transition-state theory on r²SCAN+rVV10 (no better than guessing on published processes) predicts that the initial uptake of trimethylaluminium with no inhibitor on bare Cu(111) surface relative to amorphous HfO₂ with 6.7 OH nm⁻² (precursor at 10 Pa) (remark: this method missed its lab check on sticking probabilities; first steps on ideal surfaces, not a film's selectivity; one patch of a glass that a learned potential made; the limits are for a further step that takes 1 s or no time; this approach missed its lab check on selectivity; uptake on Cu(111) may be too high) has a lower limit of log10 of the uptake rate on Cu(111) over that on HfO2 (150 °C) of -2.6, a lower limit of log10 of the uptake rate on Cu(111) over that on HfO2 (250 °C) of -3.0, a lower limit of log10 of the uptake rate on Cu(111) over that on HfO2 (350 °C) of -3.2, a upper limit of log10 of the uptake rate on Cu(111) over that on HfO2 (150 °C) of 0.0, a upper limit of log10 of the uptake rate on Cu(111) over that on HfO2 (250 °C) of 0.0 and a upper limit of log10 of the uptake rate on Cu(111) over that on HfO2 (350 °C) of 0.0.